## CuPt-ordered InGaP2 [R3m], +1% biaxial strain in the (0001) plane
GFN1-xTB (tight binding) results
lowest optical phonon at the zone centre (negative if imaginary): 54.79 cm⁻¹

## 2H-WS2, biaxial ε∥ = +1.5%, (0001) plane
optB88-vdW results
lowest optical phonon at the zone centre (negative if imaginary): 26.94 cm⁻¹

## GaBPAs [R3m]
PET-MAD-S 1.6 (machine-learned potential) results
lowest optical phonon at the zone centre (negative if imaginary): 121.0 cm⁻¹

## Mg3SnO4 [Cmmm]
PBE+D3(BJ) results
lowest optical phonon at the zone centre (negative if imaginary): 104.3 cm⁻¹

## NaAgClBr [R3m, no. 160]
PET-MAD-S 1.6 (machine-learned potential) results
lowest optical phonon at the zone centre (negative if imaginary): 72.45 cm⁻¹

## V2NP [R-3m, no. 166]
PET-OMat-S (machine-learned potential) results
lowest optical phonon at the zone centre (negative if imaginary): 204.6 cm⁻¹

## Cd2Zn5S6Se [R3m, no. 160]
SevenNet-l3i5 (machine-learned potential) results
lowest optical phonon at the zone centre (negative if imaginary): 25.83 cm⁻¹

## Ta2SiGe [Pmmm, no. 47]
DFT (PBE) results
lowest optical phonon at the zone centre (negative if imaginary): -88.13 cm⁻¹

## PtCuAl4 [P4/mmm, no. 123]
SevenNet-l3i5 (machine-learned potential) results
lowest optical phonon at the zone centre (negative if imaginary): -67.74 cm⁻¹

## RuNi [P4/mmm]
DFT (PBE) results
lowest optical phonon at the zone centre (negative if imaginary): 175.4 cm⁻¹

## In2GaAl3P6 [P3m1, no. 156]
GFN1-xTB (tight binding) results
lowest optical phonon at the zone centre (negative if imaginary): 34.53 cm⁻¹

## SiGe [P3m1, no. 156], 3 GPa
PET-MAD-S 1.6 (machine-learned potential) results
lowest optical phonon at the zone centre (negative if imaginary): 60.15 cm⁻¹

## Li2CuNbO4 [P-6m2, no. 187]
MACE-MPA-0 (machine-learned potential) results
lowest optical phonon at the zone centre (negative if imaginary): 49.05 cm⁻¹

## Ge11Si3 [Cm]
PET-OMAD-S (machine-learned potential) results
lowest optical phonon at the zone centre (negative if imaginary): 62.24 cm⁻¹

## TaVN2 [P3m1, no. 156]
PET-OMAD-S (machine-learned potential) results
lowest optical phonon at the zone centre (negative if imaginary): 61.66 cm⁻¹

## BaCaZr2O6 [Amm2, no. 38]
MACE-MPA-0 (machine-learned potential) results
lowest optical phonon at the zone centre (negative if imaginary): -93.07 cm⁻¹

## CaCdAsBr [Pmm2, no. 25]
PET-OMAD-S (machine-learned potential) results
lowest optical phonon at the zone centre (negative if imaginary): 33.54 cm⁻¹

## Ta2Nb3MoC6 [P3m1, no. 156]
PET-OMat-S (machine-learned potential) results
lowest optical phonon at the zone centre (negative if imaginary): 60.10 cm⁻¹

## AgPdSn [I4/mmm, no. 139]
PET-OMat-S (machine-learned potential) results
lowest optical phonon at the zone centre (negative if imaginary): 56.09 cm⁻¹

## β-LiAl [Fd-3m, no. 227]
DFT (PBE) results
lowest optical phonon at the zone centre (negative if imaginary): 266.2 cm⁻¹

## TiVSi2 [Pmmm]
DFT (PBE) results
lowest optical phonon at the zone centre (negative if imaginary): 65.32 cm⁻¹

## KScAg4O4 [I-4m2]
SevenNet-l3i5 (machine-learned potential) results
lowest optical phonon at the zone centre (negative if imaginary): -256.7 cm⁻¹

## TaHfSe4 [P-6m2, no. 187], keeping the TaMoSe4 lattice
PBE+D3(BJ) results
lowest optical phonon at the zone centre (negative if imaginary): 29.20 cm⁻¹

## MgZnO2 [P-4m2, no. 115], biaxial ε∥ = +1.2%, (100) plane
rigid-ion Morse (force field) results
lowest optical phonon at the zone centre (negative if imaginary): 191.9 cm⁻¹